Simulation summary

amorphous HfO2 with 6.7 OH per nm², Hf(NO3)4 adsorbed on a full inhibitor layer of (dimethylamino)trimethylsilane (bound by SiMe3(NMe2) + H* → SiC3H9* + C2H7N; 2.5 per nm²), less one molecule per cell,, 1.19 nm² cell; transition-state theory on HSE06-D3(BJ)//r²SCAN+rVV10 (remark: not checked against measurements; one patch of a glass that a learned potential made; with estimated vibrations); activation energy for molecular desorption from the Arrhenius equation at 250 °C: 1.95 eV; base-10 logarithm of the rate constant for desorption of the intact molecule in s⁻¹ at 150 °C: -1.7; base-10 logarithm of the rate constant for desorption of the intact molecule in s⁻¹ at 250 °C: 2.7; base-10 logarithm of the rate constant for desorption of the intact molecule in s⁻¹ at 350 °C: 5.7
clean tungsten (110) surface, reaction HfI4 → HfI3* + I* at a full inhibitor layer of butanethiol (bound by BuSH → C4H9S* + ½ H2; 6.1 per nm²), cell footprint 1.48 nm², gas pressure set to 10 Pa; transition-state theory on r²SCAN+rVV10 (remark: not checked against measurements; from a constrained structure, not a true saddle; the final products' energy is unknown; the inhibitors move aside, over an unknown barrier; with estimated vibrations); log10 of the net turnover frequency in s⁻¹ at 150 °C, neglecting competing reactions: -45.2; log10 of the net turnover frequency in s⁻¹ at 250 °C, neglecting competing reactions: -36.9; log10 of the net turnover frequency in s⁻¹ at 350 °C, neglecting competing reactions: -31.3
bare cubic TaN(100), distorted, reaction Hf(NMe2)4 → C8H23HfN4* + H* (by C-H scission, on the surface's metal atoms; Hf(NMe2)4 = tetrakis(dimethylamido)hafnium) at a full inhibitor layer of bis(dimethylamino)dimethylsilane (bound by SiMe2(NMe2)2 → SiC4H12N* + C2H6N*; 1.3 per nm²), 1.54 nm² cell; rev-vdW-DF2//r²SCAN+rVV10 (remark: not checked against measurements; its electronic state is in doubt; the ideal slab's distortion is peculiar to this cell); TS energy relative to separated reactants: 0.65 eV; activation barrier from the adsorbed state: 1.38 eV; ΔE‡ shift of the TS level by the inhibitor (inhibited − uninhibited, best site on each): 3.48 eV
bare TiN(100), trimethylindium adsorbed on a full inhibitor layer of butanethiol (bound by BuSH → C4H9S* + ½ H2; 5.6 per nm²), less one molecule per cell,, 1.78 nm² cell; rev-vdW-DF2//r²SCAN+rVV10 (remark: not checked against measurements; its electronic state is in doubt; the reference layer relaxed to a lower form); E_ads of the molecule (negative = bound): -0.39 eV
(2×2)-O/Ru(0001) with 1/4 ML of O at hcp sites, HfCl4 adsorbed on a full inhibitor layer of butanethiol (bound by BuSH → C4H9S* + ½ H2; 5.7 per nm²), less one molecule per cell,, cell footprint 1.76 nm²; optB88-vdW//r²SCAN+rVV10 (remark: not checked against measurements; the reference layer relaxed to a lower form); E_ads of the molecule (negative = bound): -0.51 eV
clean copper (111) surface, reaction Ru(PhEt)(Et-chd) → Ru(Et-chd)* + PhEt* (Ru(PhEt)(Et-chd) = (1-ethyl-1,4-cyclohexadiene)(ethylbenzene)ruthenium), cell footprint 1.48 nm², gas pressure set to 10 Pa; transition-state theory on optB88-vdW//r²SCAN+rVV10 (remark: r2SCAN+rVV10 missed its lab check on sticking probabilities; a by-product's leaving isn't counted; the product can fall back, so it assumes a further step that takes 1 s; the saddle may be that of another motion); log10 of the net turnover frequency in s⁻¹ at 150 °C, neglecting competing reactions: 2.6; log10 of the net turnover frequency in s⁻¹ at 250 °C, neglecting competing reactions: 1.5; log10 of the net turnover frequency in s⁻¹ at 350 °C, neglecting competing reactions: -0.5; log10 of the net turnover frequency in s⁻¹ at 450 °C, neglecting competing reactions: -2.1
amorphous SiO2 with 4.1×10¹⁴ OH/cm², reaction O-H* + Mo(MeCp)(CO)2(NO) → O-Mo(CO)2(NO)* + MeCpH (Mo(MeCp)(CO)2(NO) = dicarbonyl(methylcyclopentadienyl)(nitrosyl)molybdenum) at a full inhibitor layer of bis(dimethylamino)dimethylsilane (bound by SiMe2(NMe2)2 + H* → SiC4H12N* + C2H7N; 2.1 per nm²), cell footprint 1.45 nm²; r²SCAN+rVV10 (remark: not checked against measurements; from a constrained structure, not a true saddle; one patch of a glass that a learned potential made; the slab has a lower form); TS energy relative to separated reactants: 1.00 eV; activation barrier from the adsorbed state: 1.77 eV; ΔE‡ shift of the TS level by the inhibitor (inhibited − uninhibited, best site on each): 0.38 eV
Mo(110), with half a layer of O in threefold hollows (2×1), tricarbonyl(trimethylenemethane)ruthenium adsorbed on a full inhibitor layer of aniline (bound by aniline → C6H6N* + ½ H2; 3.9 per nm²), less one molecule per cell,, 1.82 nm² cell; transition-state theory on optB88-vdW//r²SCAN+rVV10 (remark: not checked against measurements; with estimated vibrations); activation energy for molecular desorption from the Arrhenius equation at 250 °C: 0.63 eV; base-10 logarithm of the rate constant for desorption of the intact molecule in s⁻¹ at 150 °C: 10.0; base-10 logarithm of the rate constant for desorption of the intact molecule in s⁻¹ at 250 °C: 11.5; base-10 logarithm of the rate constant for desorption of the intact molecule in s⁻¹ at 350 °C: 12.4
amorphous MoO3 with an OH density of 4.1 nm⁻², as a model of native Mo oxide, MoCl5 adsorbed on a full inhibitor layer of (dimethylamino)trimethylsilane (bound by SiMe3(NMe2) + H* → SiC3H9* + C2H7N; 2.7 per nm²), less one molecule per cell,, cell footprint 1.46 nm²; r²SCAN+rVV10 (remark: not checked against measurements; one patch of a glass that a learned potential made); E_ads of the molecule (negative = bound): -1.19 eV